Simulation summary

1. Ca₂MnPt₇P₃ (space group I4̄m2): r²SCAN absolute value of the nuclear quadrupole coupling constant of manganese 1.99 MHz, highest NQR transition frequency for Mn 0.598 MHz
2. Rb₂LiPuF₆ (space group Fm3̄m): r²SCAN+U absolute value of the nuclear quadrupole coupling constant of lithium 0.024 MHz, highest NQR transition frequency for Li 0.012 MHz, electric field gradient V_zz at F 1.73 ×10²¹ V/m², fluorine electric field gradient (EFG) asymmetry parameter 0.07
3. TiGeSe₃ (space group Pnma): r²SCAN+rVV10 absolute value of the nuclear quadrupole coupling constant of germanium 24.2 MHz, highest NQR transition frequency for Ge 3.96 MHz
4. BaCaSn (space group Pnma): r²SCAN absolute value of the nuclear quadrupole coupling constant of calcium 0.364 MHz, highest NQR transition frequency for Ca 0.073 MHz, electric field gradient V_zz at Sn 2.80 ×10²¹ V/m², tin electric field gradient (EFG) asymmetry parameter 0.33
5. TlInBrCl (space group R3m): r²SCAN+rVV10 absolute value of the nuclear quadrupole coupling constant of chlorine 1.30 MHz, highest NQR transition frequency for Cl 0.649 MHz
6. Ca₂LaRh₂ (space group Immm): r²SCAN absolute value of the nuclear quadrupole coupling constant of lanthanum 26.4 MHz, highest NQR transition frequency for La 5.46 MHz, electric field gradient V_zz at Rh 8.22 ×10²¹ V/m², rhodium electric field gradient (EFG) asymmetry parameter 0.47
7. ScNiIr2 (space group P4/mmm): r²SCAN absolute value of the nuclear quadrupole coupling constant of nickel 7.56 MHz, highest NQR transition frequency for Ni 3.78 MHz
8. CsCrUO₆(OH)·H₂O (space group P2₁/c): r²SCAN absolute value of the nuclear quadrupole coupling constant of chromium 5.22 MHz, highest NQR transition frequency for Cr 2.97 MHz, electric field gradient V_zz at U 98.2 ×10²¹ V/m², uranium electric field gradient (EFG) asymmetry parameter 0.09
9. SrAgGaGe2 (space group I-4m2): r²SCAN absolute value of the nuclear quadrupole coupling constant of germanium 40.4 MHz, highest NQR transition frequency for Ge 6.73 MHz
10. Sc₂MgMnC (space group P4/mmm): r²SCAN absolute value of the nuclear quadrupole coupling constant of magnesium 1.54 MHz, highest NQR transition frequency for Mg 0.463 MHz, electric field gradient V_zz at Mn -12.5 ×10²¹ V/m², manganese electric field gradient (EFG) asymmetry parameter 0.00, absolute value of the nuclear quadrupole coupling constant of manganese 99.8 MHz, highest NQR transition frequency for Mn 29.9 MHz
11. CaNiCuSi (space group R3m): r²SCAN absolute value of the nuclear quadrupole coupling constant of nickel 16.0 MHz, highest NQR transition frequency for Ni 8.02 MHz, electric field gradient V_zz at Cu 7.75 ×10²¹ V/m², copper electric field gradient (EFG) asymmetry parameter 0.00, absolute value of the nuclear quadrupole coupling constant of copper 41.2 MHz, highest NQR transition frequency for Cu 20.6 MHz
12. Rb₂MnSnBr₆ (space group Fm3̄m): r²SCAN+U+rVV10 absolute value of the nuclear quadrupole coupling constant of bromine 158 MHz, highest NQR transition frequency for Br 78.9 MHz
13. C₇H₇CaNO₆ (space group C2/c): r²SCAN+rVV10 absolute value of the nuclear quadrupole coupling constant of nitrogen 4.36 MHz, highest NQR transition frequency for N 3.56 MHz
14. Mg3HfIn4 (space group I4/mmm): r²SCAN absolute value of the nuclear quadrupole coupling constant of indium 165 MHz, highest NQR transition frequency for In 25.5 MHz
15. ErZnGa (space group P6₃mc): r²SCAN absolute value of the nuclear quadrupole coupling constant of gallium 17.4 MHz, highest NQR transition frequency for Ga 8.69 MHz
16. Y₂NiPd (space group P2₁/m): r²SCAN absolute value of the nuclear quadrupole coupling constant of palladium 116 MHz, highest NQR transition frequency for Pd 34.4 MHz
17. BaLaCuTe₂S (space group Cmcm): r²SCAN+rVV10 absolute value of the nuclear quadrupole coupling constant of lanthanum 26.9 MHz, highest NQR transition frequency for La 5.77 MHz, electric field gradient V_zz at Cu 0.88 ×10²¹ V/m², copper electric field gradient (EFG) asymmetry parameter 0.79, absolute value of the nuclear quadrupole coupling constant of copper 4.69 MHz, highest NQR transition frequency for Cu 2.58 MHz
18. Cs₂RbVOF₅ (space group I4mm): r²SCAN+U absolute value of the nuclear quadrupole coupling constant of rubidium 1.73 MHz, highest NQR transition frequency for Rb 0.865 MHz, electric field gradient V_zz at V 0.78 ×10²¹ V/m², vanadium electric field gradient (EFG) asymmetry parameter 0.00, absolute value of the nuclear quadrupole coupling constant of vanadium 0.975 MHz, highest NQR transition frequency for V 0.209 MHz
19. Ba₂LaCo₂TaO₈ (space group P2/m): r²SCAN+U absolute value of the nuclear quadrupole coupling constant of lanthanum 19.0 MHz, highest NQR transition frequency for La 4.04 MHz, electric field gradient V_zz at Co -9.35 ×10²¹ V/m², cobalt electric field gradient (EFG) asymmetry parameter 0.17, absolute value of the nuclear quadrupole coupling constant of cobalt 94.9 MHz, highest NQR transition frequency for Co 20.3 MHz
20. LaScS₃ (space group Pnma): r²SCAN absolute value of the nuclear quadrupole coupling constant of scandium 11.4 MHz, highest NQR transition frequency for Sc 2.25 MHz
21. La2Rh4PdGe3 (space group P-4m2): r²SCAN absolute value of the nuclear quadrupole coupling constant of palladium 10.3 MHz, highest NQR transition frequency for Pd 3.10 MHz
22. La₄Bi₂N₂S (space group C2/m): r²SCAN+rVV10 absolute value of the nuclear quadrupole coupling constant of nitrogen 0.688 MHz, highest NQR transition frequency for N 0.592 MHz, electric field gradient V_zz at S -1.13 ×10²¹ V/m², sulfur electric field gradient (EFG) asymmetry parameter 0.50, absolute value of the nuclear quadrupole coupling constant of sulfur 1.90 MHz, highest NQR transition frequency for S 0.987 MHz
23. LiSr2Pt4Ge3 (space group P-4m2): r²SCAN absolute value of the nuclear quadrupole coupling constant of strontium 16.6 MHz, highest NQR transition frequency for Sr 2.77 MHz
24. Mg2Pt5Cu (space group I4/mmm): r²SCAN absolute value of the nuclear quadrupole coupling constant of copper 11.0 MHz, highest NQR transition frequency for Cu 5.51 MHz